First-principles data

DFT-r2SCAN predicts that K2CAsPO7 [P2_1/m] has a field gradient Vzz (K) of 1.69 ×10²¹ V/m², a field gradient's asymmetry (K) of 0.66, a quadrupole coupling size (K) of 2.47 MHz, a highest NQR line (K) of 1.32 MHz, a field gradient Vzz (C) of -2.78 ×10²¹ V/m² and a field gradient's asymmetry (C) of 0.79. DFT-r2SCAN gives Er2OS2 [P2_1/c] a field gradient Vzz (O) of -1.09 ×10²¹ V/m², a field gradient's asymmetry (O) of 0.40, a quadrupole coupling size (O) of 0.674 MHz and a highest NQR line (O) of 0.196 MHz. DFT-r2SCAN gives SrAgGa3 [Cmcm] a field gradient Vzz (Sr) of 1.52 ×10²¹ V/m², a field gradient's asymmetry (Sr) of 0.89, a quadrupole coupling size (Sr) of 11.2 MHz, a highest NQR line (Sr) of 1.75 MHz, a field gradient Vzz (Ag) of 6.28 ×10²¹ V/m² and a field gradient's asymmetry (Ag) of 0.30. r2SCAN+rVV10 gives PbInCl3 [R-3] a field gradient Vzz (Pb) of -5.80 ×10²¹ V/m², a field gradient's asymmetry (Pb) of 0.00, a field gradient Vzz (In) of -2.70 ×10²¹ V/m², a field gradient's asymmetry (In) of 0.00, a quadrupole coupling size (In) of 50.4 MHz and a highest NQR line (In) of 8.40 MHz. DFT-r2SCAN gives Mg2TiTa2N6 [C2/m] a field gradient Vzz (Mg) of -0.68 ×10²¹ V/m², a field gradient's asymmetry (Mg) of 0.32, a quadrupole coupling size (Mg) of 3.28 MHz, a highest NQR line (Mg) of 0.966 MHz, a field gradient Vzz (Ti) of -6.14 ×10²¹ V/m² and a field gradient's asymmetry (Ti) of 0.14. DFT-r2SCAN gives LaNi [Cmcm] a field gradient Vzz (La) of -2.88 ×10²¹ V/m², a field gradient's asymmetry (La) of 0.54, a quadrupole coupling size (La) of 14.3 MHz, a highest NQR line (La) of 2.98 MHz, a field gradient Vzz (Ni) of 3.84 ×10²¹ V/m² and a field gradient's asymmetry (Ni) of 0.12. DFT-r2SCAN gives WCo2Ni [I4/mmm] a field gradient Vzz (Ni) of -1.26 ×10²¹ V/m², a field gradient's asymmetry (Ni) of 0.00, a quadrupole coupling size (Ni) of 4.92 MHz and a highest NQR line (Ni) of 2.46 MHz. r2SCAN+rVV10 gives CaSnSeS [Pmm2] a field gradient Vzz (Se) of 14.5 ×10²¹ V/m², a field gradient's asymmetry (Se) of 0.10, a field gradient Vzz (S) of -6.38 ×10²¹ V/m², a field gradient's asymmetry (S) of 0.30, a quadrupole coupling size (S) of 10.7 MHz and a highest NQR line (S) of 5.43 MHz.